Simulation summary

r²SCAN run on hexagonal TaN (P6̄m2, no. 187), Cr interstitial (remark: not checked against measurements) finished: dissolution energy of Cr, referenced to bulk Cr = 9.02 eV
TASK on r2SCAN geometries run on R3m InGaZnO₄ with Ti substituted for 4% of the Zn atoms (4.9×10²⁰ cm⁻³), periodically doped crystal, Ga and Zn segregated by layer, neutral dopants, cell held at the pristine r2SCAN size and shape, no spin-orbit interaction (remark: the same calculation in HSE06 missed its lab check) finished: Fermi energy referenced to the VBM = 3.676 eV, blue shift of the absorption edge = 1.014 eV, electron optical effective mass = 0.434 m₀, intraband plasma frequency = 1.77 eV